First-principles data

* gas-phase silylation Ni(tmeda)Cl2 + SiHCl3 → Ni(SiCl3)(tmeda)Cl + HCl, tmeda: tetramethylethylenediamine: ωB97M-V//ωB97X-D3(BJ) (remark: not checked against measurements; a ground state's spin is unsure) reaction enthalpy at 298 K 91.0 kJ/mol, Gibbs energy of reaction at 100 °C and 1 bar 101.2 kJ/mol, Gibbs energy of reaction at 200 °C and 1 bar 104.9 kJ/mol, Gibbs energy of reaction at 300 °C and 1 bar 108.6 kJ/mol, Gibbs energy of reaction at 400 °C and 1 bar 112.4 kJ/mol
* gas-phase silylation reaction YCl3 + SiH2Cl2 → Y(SiHCl2)Cl2 + HCl: PW6B95-D3(BJ)//ωB97X-D3(BJ) (remark: not checked against measurements; a species has a lower isomer; an atom bridges the metal and another atom in the product) reaction enthalpy at 298 K 149.5 kJ/mol
* the gas-phase ligand exchange ZrH3F + SiH4 → ZrH4 + SiH3F: PW6B95-D3(BJ)//ωB97X-D3(BJ) (remark: not checked against measurements) reaction enthalpy at 298 K 127.0 kJ/mol
* protolytic elimination of HBr from TaHBr4 + H2 to form TaH2Br3 in the gas phase: CCSD(T)//ωB97X-D3(BJ) (remark: the same calculation in ωB97M-V missed its lab check on transition metals' reaction enthalpies) reaction enthalpy at 298 K 132.7 kJ/mol